First-principles data

compound; symmetry; case; method; remark; result
HfSnTe4; P3m1, no. 156; Te-site Bi (site 3 of 4), on 1 of 16 sublattice sites; rev-vdW-DF2; -; density of states N(E) averaged over approximately E_F ± 0.4 eV 0.484 states/eV per atom
BaIn4Sb2; C2/m, no. 12; neutral Sb self-interstitial, 28-atom supercell; HISS; -; density of states N(E) averaged over approximately E_F ± 0.4 eV 0.277 states/eV per atom
Y3Bi2S; P-3m1, no. 164; Bi-site Fe, on 1 of 8 sublattice sites; AM05; -; density of states N(E) averaged over approximately E_F ± 0.4 eV 0.460 states/eV per atom
Nb5Si3; P63/mcm, no. 193; Nb-site K (8-fold site), on 1 of 20 sublattice sites; r2SCAN+SOC; -; density of states N(E) averaged over approximately E_F ± 0.4 eV 0.642 states/eV per atom
La2Ni3Zn5; P-4m2, no. 115; neutral Ni vacancy (5-fold site), 30-atom supercell; MS-PBEl; -; density of states N(E) averaged over approximately E_F ± 0.4 eV 0.660 states/eV per atom
Hf3Ag; Pm-3n, no. 223; -; GGA-PBEsol; -; density of states N(E) averaged over approximately E_F ± 0.4 eV 1.067 states/eV per atom
V6MnIn; Pm-3; Cu substituting for Mn, 1 in 4; r2SCAN meta-GGA; -; density of states N(E) averaged over approximately E_F ± 0.4 eV 1.013 states/eV per atom
PtGe2; Pnnm, no. 58; Pt-site Ag, on 1 of 8 sublattice sites; HSE12; -; density of states N(E) averaged over approximately E_F ± 0.4 eV 0.241 states/eV per atom
Ca3Mg7In4; P-1, no. 2; neutral H interstitial defect, 28-atom supercell; r2SCAN+D3(BJ)+SOC; -; density of states N(E) averaged over approximately E_F ± 0.4 eV 0.410 states/eV per atom
Ru3Co; P-6m2, no. 187; neutral Ru vacancy (next to 12 Ru), 36-atom supercell; GGA-PBEsol; -; "density of states N(E) averaged over approximately E_F ± 0.4 eV 1.008 states/eV per atom; spin polarization near the Fermi level -3.57 %; maximum site-projected spin moment 1.278 μB"
Zr3Ag3S8; R-3m, no. 166; Zr-site Hf, on 1 of 6 sublattice sites; HSE12s; doubtful: the cells may differ in a second way, such as a distortion that only some of them made, so their differences needn't come from the stated change; density of states N(E) averaged over approximately E_F ± 0.4 eV 0.209 states/eV per atom
ZrNb2N3; P-6m2, no. 187; neutral Nb-on-Zr antisite, 48-atom supercell; v2-sregTM; -; density of states N(E) averaged over approximately E_F ± 0.4 eV 0.303 states/eV per atom
EuCdSn; P63mc; Mg substituting for Sn, 1 in 12; BEEF-vdW; doubtful; density of states N(E) averaged over approximately E_F ± 0.4 eV 2.212 states/eV per atom
Ir3TeS; R3, no. 146; -; GGA-PBEsol; -; "density of states N(E) averaged over approximately E_F ± 0.4 eV 0.718 states/eV per atom; ΔE_mix vs. R32 Ir3Te2 and R32 Ir3S2 22.25 meV/atom"
HfTa2VC3; R3m, no. 160; neutral C vacancy (next to 6 Ta), 28-atom supercell; r2SCAN+SOC; -; density of states N(E) averaged over approximately E_F ± 0.4 eV 0.482 states/eV per atom
Hf2ZrFe9; R-3m; neutral Hf vacancy, 36-atom cell; r2SCAN meta-GGA; -; "density of states N(E) averaged over approximately E_F ± 0.4 eV 0.623 states/eV per atom; spin polarization near the Fermi level -20.12 %; net μ_spin per cell 53.41 μB; maximum site-projected spin moment 2.446 μB"
ordered Sn0.3Si0.7; Imm2, no. 44; -; r2SCAN+SOC; -; density of states N(E) averaged over approximately E_F ± 0.4 eV 0.084 states/eV per atom
NbTe2; -; sheet; r2SCAN meta-GGA; -; density of states N(E) averaged over approximately E_F ± 0.4 eV 0.762 states/eV per atom
ordered In2.5Al0.5NAs2; P3m1, no. 156; neutral H interstitial defect, 36-atom supercell; GGA-PBEsol; -; density of states N(E) averaged over approximately E_F ± 0.4 eV 0.132 states/eV per atom
Ga2Al4N3As3; P3m1; -; GGA-PBEsol; -; density of states N(E) averaged over approximately E_F ± 0.4 eV 0.108 states/eV per atom
Ba4Au3Al; Pmm2, no. 25; neutral Al-on-Au antisite (site 2 of 3), 32-atom supercell; r2SCAN+SOC; -; density of states N(E) averaged over approximately E_F ± 0.4 eV 0.774 states/eV per atom
UFe2CSi; Cmcm, no. 63; -; GAM; doubtful; "density of states N(E) averaged over approximately E_F ± 0.4 eV 1.349 states/eV per atom; spin polarization near the Fermi level 50.10 %; maximum site-projected spin moment 1.905 μB"
B2 CoAl; Pm-3m, no. 221; Co-site Mo, on 1 of 16 sublattice sites; GGA-PBEsol; -; density of states N(E) averaged over approximately E_F ± 0.4 eV 0.547 states/eV per atom
CaZr3N4; P63/mmc, no. 194; neutral N vacancy (next to 6 Zr), 48-atom supercell; r2SCAN+SOC; -; density of states N(E) averaged over approximately E_F ± 0.4 eV 0.253 states/eV per atom